Calculated properties

Sc2V3Fe in P63/mmc, on the lattice of Sc2Mn3Fe
functional: r²SCAN
density of states within about 0.4 eV of the Fermi energy: 1.415 states/eV per atom

tetragonal BaLaFeRuO6 in P-421m
functional: r²SCAN
density of states within about 0.4 eV of the Fermi energy: 0.232 states/eV per atom
near-EF spin polarization: -66.85 %
largest single-site spin moment (m_max): 3.915 Bohr magnetons
ΔE relative to the I-4 configuration: 23.55 meV/atom

tetragonal Cd3Dy in I4/mmm, ε = +2.4% along [110], all other strain components zero
functional: GGA-PBEsol
density of states within about 0.4 eV of the Fermi energy: 1.417 states/eV per atom
energy relative to the unstrained structure: -14.20 meV/atom
σ (uniaxial, tension positive): 1.525 GPa

NbAg4 in C2/m
functional: BLYP
density of states within about 0.4 eV of the Fermi energy: 0.814 states/eV per atom

monoclinic Ni8Sn3 in C2/m
functional: r²SCAN
density of states within about 0.4 eV of the Fermi energy: 0.879 states/eV per atom
Voigt–Reuss–Hill shear modulus: 56.71 GPa
Hill-averaged Young's modulus: 153.7 GPa
ν (Hill average): 0.355
polycrystalline longitudinal sound velocity: 5.108 km/s
isotropic aggregate VS: 2.419 km/s

C20H16Br4FeS8Se8 in P-1
functional: optB88-vdW
density of states within about 0.4 eV of the Fermi energy: 0.124 states/eV per atom
near-EF spin polarization: -43.13 %
largest single-site spin moment (m_max): 3.568 Bohr magnetons

hexagonal HfNi6Ge6 in P6/mmm
functional: GAM
density of states within about 0.4 eV of the Fermi energy: 0.588 states/eV per atom

monoclinic Ge5Si5C2 in Cm, uniaxially strained by +2.4% along [010]
functional: GGA-PBEsol
density of states within about 0.4 eV of the Fermi energy: 0.169 states/eV per atom
energy relative to the unstrained structure: 3.159 meV/atom
σ (uniaxial, tension positive): 2.469 GPa

hexagonal NdRh6Ge4 in P-6m2, at 8 GPa
functional: LDA (VWN)
density of states within about 0.4 eV of the Fermi energy: 1.927 states/eV per atom

trigonal Mo2Ta2S3Te5 in P3m1, constrained to the Mo2V2S3Te5 lattice
functional: HSE
density of states within about 0.4 eV of the Fermi energy: 0.220 states/eV per atom
near-EF spin polarization: -24.74 %
largest single-site spin moment (m_max): 0.455 Bohr magnetons

HfZrTi2As2 in Cmmm
functional: vdW-DF-cx
density of states within about 0.4 eV of the Fermi energy: 0.599 states/eV per atom

monoclinic Mo4Se2TeS5 in Cm, constrained to the Zr4Se2TeS5 lattice
functional: optB88-vdW
density of states within about 0.4 eV of the Fermi energy: 0.753 states/eV per atom

tetragonal La4Ni8CuAgSb6 in I-42m
functional: r²SCAN
density of states within about 0.4 eV of the Fermi energy: 0.527 states/eV per atom

Co8InGaAl6 in Fmmm
functional: r²SCAN
density of states within about 0.4 eV of the Fermi energy: 0.520 states/eV per atom

tetragonal Ca7Sb3O2 in I4/mmm, constrained to the Ca7Bi3O2 lattice
functional: MS-PBEl
density of states within about 0.4 eV of the Fermi energy: 0.387 states/eV per atom

monoclinic HfSnPt2S8 in P2/m, constrained to the TiSnPt2S8 lattice
functional: r²SCAN+rVV10
density of states within about 0.4 eV of the Fermi energy: 0.169 states/eV per atom
Voigt–Reuss–Hill shear modulus: 31.22 GPa
Hill-averaged Young's modulus: 78.54 GPa
ν (Hill average): 0.258

GeSi3C3Sn in P3m1, -2% uniaxial strain along [0001]
functional: HSE
density of states within about 0.4 eV of the Fermi energy: 0.075 states/eV per atom

tetragonal MnRu4Pb3 in I4/mmm, +1.6% biaxial (001) strain at constant perpendicular cell length
functional: r²SCAN
density of states within about 0.4 eV of the Fermi energy: 0.673 states/eV per atom
largest single-site spin moment (m_max): 4.134 Bohr magnetons
energy relative to the unstrained structure: 9.776 meV/atom
⟨σ∥⟩ (tension positive): 5.575 GPa

MnBPb in P21/m, spins parallel
functional: HSE
density of states within about 0.4 eV of the Fermi energy: 0.344 states/eV per atom
near-EF spin polarization: -4.38 %
largest single-site spin moment (m_max): 3.461 Bohr magnetons

tetragonal CoRh6Au in P4/mmm
functional: GGA-PBEsol
remark: not the ground state
density of states within about 0.4 eV of the Fermi energy: 1.492 states/eV per atom
Voigt–Reuss–Hill shear modulus: 122.5 GPa
Hill-averaged Young's modulus: 317.9 GPa
max. Γ phonon freq. (computed cell): 237.7 cm-1
largest single-site spin moment (m_max): 1.792 Bohr magnetons
ν (Hill average): 0.297

orthorhombic In2Au4BiSb in Amm2, uniaxially strained by +1.6% along [010]
functional: r²SCAN
density of states within about 0.4 eV of the Fermi energy: 0.375 states/eV per atom
σ (uniaxial, tension positive): 0.167 GPa

hexagonal Mg2Ni
functional: r²SCAN
density of states within about 0.4 eV of the Fermi energy: 0.474 states/eV per atom

orthorhombic TiAlO3 in Pnma, (001)-plane biaxial strain: +4.5%
functional: WC
density of states within about 0.4 eV of the Fermi energy: 0.440 states/eV per atom
near-EF spin polarization: 97.19 %
largest single-site spin moment (m_max): 0.819 Bohr magnetons

triclinic C6H12AgN2O8 in P-1, at 2 GPa
functional: mTASK
remark: doubtful: the average over energy may be far from the value at the Fermi level itself, and can even change the other way
density of states within about 0.4 eV of the Fermi energy: 0.097 states/eV per atom